optB86b-vdW gives cubic Pt3Al (remark: without LO-TO splitting) a highest-frequency Γ mode without LO–TO splitting of 214 cm-1.